crystal; symmetry; case; experiment; method; result
ordered ZnSe0.5Te0.5; P1, triclinic; I incorporated on the Se sublattice (I_{Se}) (site 1 of 2), 1 out of 8; undoped ZnSe0.5Te0.5 (alloy, F-43m): band gap = 2.3 eV; optPBE-vdW; "calculated widest gap near the Fermi level 1.006 eV; calculated gap between filled and empty levels 0.000 eV"
β-molybdenum digermanide; -; Pb incorporated on the Mo sublattice (Pb_{Mo}), 1 out of 9; -; r²SCAN+rVV10; substitution energy 5.21 eV
Ca2AgGa3Al4; P-4m2; -; -; r²SCAN; "lattice constant a 4.238 Å; lattice constant c 11.11 Å"
NiCo3; Pm-3m, cubic; -; -; mBEEF; net moment 1.56 μB/atom
Sn2TeSeO10; C2, monoclinic; -; -; r²SCAN; "onset of strong absorption (10 per μm) 3.315 eV; reflectance at 589 nm 11.57 %; refractive index at 589 nm 2.031; extinction coefficient at 589 nm 0.016; refractive index at 193 nm 1.880; extinction coefficient at 193 nm 0.503"
Sn2NiMg; Cmmm, orthorhombic; -; -; r²SCAN; "lattice constant a 4.596 Å; lattice constant b 11.92 Å; lattice constant c 3.091 Å"
Ti6CSb2; Fm-3m, cubic; (111) surface, 9.6 Å thick film; -; r²SCAN; "mean distance to the nearest neighbour 2.276 Å; distance between the film's outermost nuclei 7.641 Å; shortest distance between two atoms 2.047 Å"
Al9Pd5Ag; R3, rhombohedral; -; -; HSE; volume 16.2 Å³/atom
LaCrS3; Pnma; (001) surface, 19.4 Å film; -; GGA-PBEsol; net moment 0.60 μB/atom
MnRh5Cu2; I4/mmm; -; -; GGA-PBEsol; bulk modulus 234 GPa
Mn6Fe2Co; Immm; -; -; PET-OMat-S (machine-learned potential); energy of formation 0.07 eV/atom
Pt3MnSr2Si4; C222, orthorhombic; Pd incorporated on the Pt sublattice (Pd_{Pt}) (4-fold site), 1 out of 9; -; r²SCAN+rVV10; "density of states within about 0.4 eV of the Fermi level 0.425 states/eV per atom; spin polarisation near the Fermi level 1.45 %; net spin moment of the cell 10.19 μB; largest spin moment on one atom 3.674 μB"
PtNi3Ta8; P422, tetragonal; -; -; PET-OMat-S (machine-learned potential); volume 16.2 Å³/atom
ordered Sn0.25Si0.25Ge0.5; P1, triclinic; neutral Sn on the Si site (Sn_{Si}) (site 4 of 4), 32-atom host supercell; -; r²SCAN; "mean outward shift of the defect site's first shell of neighbours 0.161 Å; largest shift of a host atom 0.213 Å"
Hf3Ru2Ni; P4/mmm; (110) surface, 6.8 Å film; -; HSE; work function 4.27 eV
NiCr4V5; P4/mmm, tetragonal; (101) surface, 11.3 Å thick film; -; HISS; work function 3.56 eV